Simulation summary

TiMoH [Cm]; r2SCAN; electronic DOS in a window of about ±0.2 eV centered on the Fermi energy: 0.702 states/eV per atom; Fermi velocity averaged over the Fermi surface: 3.663 10⁵ m/s
FeCo6Ni [Pm]; PBE; electronic DOS in a window of about ±0.2 eV centered on the Fermi energy: 1.024 states/eV per atom; spin polarization ratio near the Fermi energy: -68.87 %; highest spin moment of any atom: 2.486 μ_B
Pd2Cu3 [P4/mmm, tetragonal]; LDA (remark: doubtful); electronic DOS in a window of about ±0.2 eV centered on the Fermi energy: 0.400 states/eV per atom
AgAu2 [Immm, orthorhombic]; PBEsol; electronic DOS in a window of about ±0.2 eV centered on the Fermi energy: 0.261 states/eV per atom; Fermi velocity averaged over the Fermi surface: 12.15 10⁵ m/s
ZrWC2 [Pmm2, orthorhombic]; PBEsol; electronic DOS in a window of about ±0.2 eV centered on the Fermi energy: 0.769 states/eV per atom; Fermi velocity averaged over the Fermi surface: 2.922 10⁵ m/s
BaTi2ZrO6 [R32, rhombohedral], at 6 GPa; PBEsol; electronic DOS in a window of about ±0.2 eV centered on the Fermi energy: 0.510 states/eV per atom; spin polarization ratio near the Fermi energy: 36.71 %; highest spin moment of any atom: 0.558 μ_B
Pt3Pd2Ge2Si3 [Cmmm, orthorhombic]; TPSS; electronic DOS in a window of about ±0.2 eV centered on the Fermi energy: 0.348 states/eV per atom
CrB-type VB, -0.75% biaxial strain in the (001) plane; PBEsol; electronic DOS in a window of about ±0.2 eV centered on the Fermi energy: 0.300 states/eV per atom; Fermi velocity averaged over the Fermi surface: 3.918 10⁵ m/s
TiPtP2Cl2 [P2/m, monoclinic], on the lattice of ZrPtP2Cl2; PBEsol (remark: doubtful); electronic DOS in a window of about ±0.2 eV centered on the Fermi energy: 0.297 states/eV per atom
Ti2CuAl3 [Cm, monoclinic], -1.5% biaxial strain in the (010) plane; r2SCAN; electronic DOS in a window of about ±0.2 eV centered on the Fermi energy: 0.665 states/eV per atom; E_strained − E_unstrained: 4.216 meV/atom; mean in-plane stress σ∥ (positive = tensile): -3.016 GPa
Sr2NbTiO6 [P4/mmm], +3% biaxial strain in the (110) plane, other dimensions held; rev-vdW-DF2 (remark: doubtful: the k-mesh, or the interpolation on it, may be too coarse); electronic DOS in a window of about ±0.2 eV centered on the Fermi energy: 0.208 states/eV per atom
1T-VTe2; PBE+D3(BJ); electronic DOS in a window of about ±0.2 eV centered on the Fermi energy: 0.669 states/eV per atom; Fermi velocity averaged over the Fermi surface: 3.205 10⁵ m/s; spin polarization ratio near the Fermi energy: 4.31 %; highest spin moment of any atom: 0.775 μ_B
LaRu3Si2 [P6/mmm, hexagonal]; PBE; electronic DOS in a window of about ±0.2 eV centered on the Fermi energy: 0.996 states/eV per atom
MoAg [Cmmm, orthorhombic], +2% biaxial strain in the (100) plane, other dimensions held; r2SCAN; electronic DOS in a window of about ±0.2 eV centered on the Fermi energy: 0.725 states/eV per atom; Fermi velocity averaged over the Fermi surface: 5.442 10⁵ m/s; E_strained − E_unstrained: 13.34 meV/atom; mean in-plane stress σ∥ (positive = tensile): 6.448 GPa
α-Sn [Fd-3m], +1.6% uniaxial strain along [001], other dimensions held; PBEsol; electronic DOS in a window of about ±0.2 eV centered on the Fermi energy: 0.073 states/eV per atom; E_strained − E_unstrained: 1.328 meV/atom; σ (uniaxial, tension positive): 0.953 GPa
Ir3ZnN [Pm-3m, cubic]; WC; electronic DOS in a window of about ±0.2 eV centered on the Fermi energy: 0.776 states/eV per atom